DFT results

1. MoRuN₂ (space group R3̄m): DFT-r2SCAN mass per unit volume 9.451 g/cm^3, average nearest-neighbor distance 2.148 angstrom, lattice constant a 3.183 angstrom, c-axis length 13.52 angstrom, mean Ru-site bond distance (CN = 6) 2.140 angstrom
2. C₆H₄F₈N₂O₆ (space group P1̄), [100] axis strained uniaxially by -0.5%: HSE06+D3 computed smallest valence-to-conduction band gap at the same k-point 6.434 eV
3. Sn₆CuPd (space group R3̄): optPBE-vdW average DOS within approximately ±0.2 eV of the Fermi level 0.431 states/eV per atom
4. NbF₄ (space group I4/mmm), (001) biaxial strain, ε∥ = +3%, ε⊥ = 0: r²SCAN+D3(BJ) elastic strain energy 22.84 meV/atom, average in-plane normal stress (+ tensile, − compressive) 8.532 GPa
5. Y2Ni3 (space group Cmce), on the lattice of Sc2Ni3: DFT-r2SCAN bulk modulus B0 184 GPa
6. MgCa₄Se₅ (space group R3̄m): DFT (LDA) computed smallest valence-to-conduction band gap at the same k-point 2.697 eV
7. Ni2Au3CuSn6 (space group P-31c), at 8 GPa: DFT-r2SCAN lattice constant a 7.030 angstrom, c-axis length 10.44 angstrom, mass per unit volume 11.03 g/cm^3, average nearest-neighbor distance 2.577 angstrom, shortest Sn–neighbor distance in the first coordination shell 2.572 angstrom, longest Sn–neighbour distance in the first coordination sphere 2.799 angstrom
8. Cu2HgSiTe4 (space group Pmn21): SevenNet-l3i5 (machine-learned potential) (remark: without LO-TO splitting) ω_max(Γ) 323 cm-1
9. Ba2Pt2Pd2P3 (space group I-4m2): HSE12s average DOS within approximately ±0.2 eV of the Fermi level 0.305 states/eV per atom
10. NiPt₄RuSi₄ (space group Amm2), [100] axis strained uniaxially by +1%: DFT-r2SCAN lattice constant a 7.419 angstrom, lattice constant b 3.162 angstrom, c-axis length 12.18 angstrom, mass per unit volume 12.23 g/cm^3, average nearest-neighbor distance 2.436 angstrom, shortest Ru–neighbor distance in the first coordination shell 2.376 angstrom
11. AgAu (space group Pm3̄m): HSEsol computed Eg 0.0 eV
12. SnCdPb₂Se₂S₂ (space group Pm): DFT-PBEsol lattice constant a 7.200 angstrom, lattice constant b 4.138 angstrom, c-axis length 20.05 angstrom, mass per unit volume 7.233 g/cm^3, average nearest-neighbor distance 2.859 angstrom, lattice parameter β (conventional cell) 90.17 °